rhombohedral HfNbMnFe3 (R3m, no. 160) by DFT (r2SCAN) → magnetic moment 1.26 μB per atom
orthorhombic Ta4B3 (Cmcm, no. 63) by DFT (r2SCAN) → formation energy -0.62 eV per atom
orthorhombic YScAl2O6 (Pmn21, no. 31) by DFT (r2SCAN) → mean linear thermal expansion at 300 K in the full quasi-harmonic approximation by r2SCAN 7.4 10⁻⁶/K, share of the positive part of the expansion at 300 K that modes with a negative Grüneisen parameter cancel, by r2SCAN 0.00 %
orthorhombic KCO3 (potassium peroxydicarbonate) (P21212, no. 18) by DFT (r2SCAN) → density 2.28 g/cm³, energy above competing phases 72 meV/atom, cohesive energy 4.92 eV/atom